First-principles data

| compound | case | theory | remark | isotropic ²⁷Al hyperfine coupling a [MHz] | axial ²⁷Al hyperfine coupling b (A∥ = a + 2b) [MHz] |
|---|---|---|---|---|---|
| w-AlN | (Y_Al + Ti_Al) complex, charge 0, spin 1/2, about Cs symmetry, nucleus: Al with 4 N at 1.84 to 1.91 Å, 3.22 Å from the atom with the most spin, mean of 2 alike | PBEsol on HSE06 geometries | the isotropic part lacks core polarization | 3.55 | 0.81 |